Compound, Symmetry, System, Theory, Strain-induced change in total energy [meV atom⁻¹], Mean biaxial stress (tension positive) [GPa]
SrTiO3, #74, "under biaxial strain of -2.4% in the (001) plane, other dimensions fixed", MACE-MPA-0 (machine-learned potential), 18.68, -10.66
Ti3MoN2, #44, -3% (100) biaxial strain, DFT-PBEsol, 21.35, -9.521
Zr3NbC4, #166, +1% (0001) biaxial strain, PET-OMat-S (machine-learned potential), 3.666, 4.614
wurtzite SiC, -, "under biaxial strain of +1.5% in the (10-10) plane, other dimensions fixed", GFN1-xTB (tight binding), 7.848, 7.200
cubic LaAlO3, #221, +1.6% (001) biaxial strain, r2SCAN+D4, 6.396, 6.079
CdZnW2O8, P2, "+1.6% biaxial strain in the (100) plane, other dimensions held", PET-MAD-S 1.6 (machine-learned potential), 5.452, 4.443
Nb2W2Se7Te, #8, +3% (100) biaxial strain, DFT (LDA), 22.87, 5.605
Ba2SrHfTi2O9, #65, "under biaxial strain of +2% in the (001) plane, other dimensions fixed", MACE-MPA-0 (machine-learned potential), 12.17, 6.857